DFT results

- gas-phase reaction SiMe3(NMe2) + H2O → SiMe2(NMe2)(OH) + CH4: transition-state theory on ωB97M-V//PBE0-D3(BJ) (remark: not checked against measurements; the barrier from the reactants' complex may be much higher) log10 of the rate per molecule in s⁻¹ at a co-reactant partial pressure of 100 Pa and 200 °C -18.9, log10 of the rate per molecule in s⁻¹ at a co-reactant partial pressure of 100 Pa and 300 °C -15.3, log10 of the rate per molecule in s⁻¹ at a co-reactant partial pressure of 100 Pa and 400 °C -12.7
- gas-phase reaction TiCl4 + H2S → TiCl3(SH) + HCl: transition-state theory on PBE0-D3(BJ) (remark: not checked against measurements; the barrier from the reactants' complex may be much higher) log10 of the rate per molecule in s⁻¹ at a co-reactant partial pressure of 100 Pa and 200 °C -4.9, log10 of the rate per molecule in s⁻¹ at a co-reactant partial pressure of 100 Pa and 300 °C -3.4, log10 of the rate per molecule in s⁻¹ at a co-reactant partial pressure of 100 Pa and 400 °C -2.4
- the gas-phase reaction Sn(iPr-amd)2 + H2O → Sn(OH)(iPr-amd) + HiPr-amd, iPr-amd: N,N'-diisopropylacetamidinato: transition-state theory on PBE0-D3(BJ)//ωB97M-V (remark: not checked against measurements; the saddle lies below the separated products; the reactants first form a complex; the barrier from the reactants' complex may be much higher) log10 of the rate per molecule in s⁻¹ at a co-reactant partial pressure of 100 Pa and 200 °C 2.4, log10 of the rate per molecule in s⁻¹ at a co-reactant partial pressure of 100 Pa and 300 °C 2.3, log10 of the rate per molecule in s⁻¹ at a co-reactant partial pressure of 100 Pa and 400 °C 2.2
- gas-phase reaction Al(NEtMe)3 + NH3 → Al(NH2)(NEtMe)2 + HNEtMe: transition-state theory on CCSD(T)//PBE0-D3(BJ) (remark: not checked against measurements; the saddle lies below the separated products; the reactants first form a complex; the barrier from the reactants' complex may be much higher) log10 of the rate per molecule in s⁻¹ at a co-reactant partial pressure of 100 Pa and 200 °C 4.6, log10 of the rate per molecule in s⁻¹ at a co-reactant partial pressure of 100 Pa and 300 °C 4.1, log10 of the rate per molecule in s⁻¹ at a co-reactant partial pressure of 100 Pa and 400 °C 3.8
- gas-phase reaction Y(OiPr)3 + NH3 → Y(NH2)(OiPr)2 + iPrOH: transition-state theory on PBE0-D3(BJ) (remark: not checked against measurements; the saddle lies below the separated products; the reactants first form a complex; the barrier from the reactants' complex may be much higher) log10 of the rate per molecule in s⁻¹ at a co-reactant partial pressure of 100 Pa and 200 °C -0.7, log10 of the rate per molecule in s⁻¹ at a co-reactant partial pressure of 100 Pa and 300 °C 0.9, log10 of the rate per molecule in s⁻¹ at a co-reactant partial pressure of 100 Pa and 400 °C 2.0
- gas-phase reaction Zn(iPr)2 + NH3 → Zn(iPr)(NH2) + C3H8: transition-state theory on PBE0-D3(BJ) (remark: not checked against measurements; the barrier from the reactants' complex may be much higher) log10 of the rate per molecule in s⁻¹ at a co-reactant partial pressure of 100 Pa and 200 °C -8.7, log10 of the rate per molecule in s⁻¹ at a co-reactant partial pressure of 100 Pa and 300 °C -6.7, log10 of the rate per molecule in s⁻¹ at a co-reactant partial pressure of 100 Pa and 400 °C -5.3
- gas-phase reaction P(OiPr)3 + H2O → P(OH)(OiPr)2 + iPrOH: transition-state theory on ωB97M(2)//PBE0-D3(BJ) (remark: not checked against measurements; the barrier from the reactants' complex may be much higher) log10 of the rate per molecule in s⁻¹ at a co-reactant partial pressure of 100 Pa and 200 °C -16.9, log10 of the rate per molecule in s⁻¹ at a co-reactant partial pressure of 100 Pa and 300 °C -13.7, log10 of the rate per molecule in s⁻¹ at a co-reactant partial pressure of 100 Pa and 400 °C -11.4
- the gas-phase reaction SiH3(NMe2) + NH3 → SiH2(NH2)(NMe2) + H2: transition-state theory on CCSD(T)//PBE0-D3(BJ) (remark: not checked against measurements; the barrier from the reactants' complex may be much higher) log10 of the rate per molecule in s⁻¹ at a co-reactant partial pressure of 100 Pa and 200 °C -15.2, log10 of the rate per molecule in s⁻¹ at a co-reactant partial pressure of 100 Pa and 300 °C -12.2, log10 of the rate per molecule in s⁻¹ at a co-reactant partial pressure of 100 Pa and 400 °C -10.0
- gas-phase reaction SiH2Cl2 + H2O → SiHCl2(OH) + H2: transition-state theory on ωB97M(2)//PBE0-D3(BJ) (remark: not checked against measurements; the barrier from the reactants' complex may be much higher) log10 of the rate per molecule in s⁻¹ at a co-reactant partial pressure of 100 Pa and 200 °C -13.0, log10 of the rate per molecule in s⁻¹ at a co-reactant partial pressure of 100 Pa and 300 °C -10.2, log10 of the rate per molecule in s⁻¹ at a co-reactant partial pressure of 100 Pa and 400 °C -8.3
- gas-phase reaction GeCl4 + H2S → GeCl3(SH) + HCl: transition-state theory on CCSD(T)//PBE0-D3(BJ) (remark: not checked against measurements; the barrier from the reactants' complex may be much higher) log10 of the rate per molecule in s⁻¹ at a co-reactant partial pressure of 100 Pa and 200 °C -12.6, log10 of the rate per molecule in s⁻¹ at a co-reactant partial pressure of 100 Pa and 300 °C -9.8, log10 of the rate per molecule in s⁻¹ at a co-reactant partial pressure of 100 Pa and 400 °C -7.9
- gas-phase reaction MgCp2 + NH3 → MgCp(NH2) + CpH: transition-state theory on CCSD(T)//PBE0-D3(BJ) (remark: not checked against measurements; the saddle lies below the separated products; the barrier from the reactants' complex may be much higher) log10 of the rate per molecule in s⁻¹ at a co-reactant partial pressure of 100 Pa and 200 °C -5.7, log10 of the rate per molecule in s⁻¹ at a co-reactant partial pressure of 100 Pa and 300 °C -4.1, log10 of the rate per molecule in s⁻¹ at a co-reactant partial pressure of 100 Pa and 400 °C -3.0
- gas-phase reaction Mn(EtCp)2 + NH3 → Mn(EtCp)(NH2) + EtCpH: transition-state theory on PBE0-D3(BJ) (remark: not checked against measurements; the functionals disagree widely; a ground state's spin is unsure; the products need a change of spin; the barrier from the reactants' complex may be much higher) log10 of the rate per molecule in s⁻¹ at a co-reactant partial pressure of 100 Pa and 200 °C -17.1, log10 of the rate per molecule in s⁻¹ at a co-reactant partial pressure of 100 Pa and 300 °C -13.6, log10 of the rate per molecule in s⁻¹ at a co-reactant partial pressure of 100 Pa and 400 °C -11.2
- gas-phase reaction Co(acac)2 + HF → CoF(acac) + Hacac, acac: acetylacetonato: transition-state theory on ωB97M(2)//PBE0-D3(BJ) (remark: not checked against measurements; the saddle lies below the separated products; the barrier from the reactants' complex may be much higher) log10 of the rate per molecule in s⁻¹ at a co-reactant partial pressure of 100 Pa and 200 °C 0.5, log10 of the rate per molecule in s⁻¹ at a co-reactant partial pressure of 100 Pa and 300 °C 2.1, log10 of the rate per molecule in s⁻¹ at a co-reactant partial pressure of 100 Pa and 400 °C 2.2
- gas-phase reaction TiCp(NMe2)3 + SiH4 → TiCpH(NMe2)2 + SiH3(NMe2): transition-state theory on PBE0-D3(BJ) (remark: not checked against measurements; a lower saddle may have been missed) log10 of the rate per molecule in s⁻¹ at a co-reactant partial pressure of 100 Pa and 200 °C -7.7, log10 of the rate per molecule in s⁻¹ at a co-reactant partial pressure of 100 Pa and 300 °C -6.1, log10 of the rate per molecule in s⁻¹ at a co-reactant partial pressure of 100 Pa and 400 °C -5.0
- gas-phase reaction CoCp(CO)2 + NH3 → Co(NH2)(CO)2 + CpH: transition-state theory on CCSD(T)//ωB97M-V (remark: not checked against measurements; the saddle lies below the separated products; a ground state's spin is unsure; a large T1 diagnostic; the products need a change of spin; the barrier from the reactants' complex may be much higher) log10 of the rate per molecule in s⁻¹ at a co-reactant partial pressure of 100 Pa and 200 °C -19.5, log10 of the rate per molecule in s⁻¹ at a co-reactant partial pressure of 100 Pa and 300 °C -15.7, log10 of the rate per molecule in s⁻¹ at a co-reactant partial pressure of 100 Pa and 400 °C -13.0
- the gas-phase reaction ScEt3 + NH3 → ScEt2(NH2) + C2H6: transition-state theory on ωB97M(2)//PBE0-D3(BJ) (remark: not checked against measurements; the reactants first form a complex; the barrier from the reactants' complex may be much higher) log10 of the rate per molecule in s⁻¹ at a co-reactant partial pressure of 100 Pa and 200 °C 6.8, log10 of the rate per molecule in s⁻¹ at a co-reactant partial pressure of 100 Pa and 300 °C 6.0, log10 of the rate per molecule in s⁻¹ at a co-reactant partial pressure of 100 Pa and 400 °C 5.5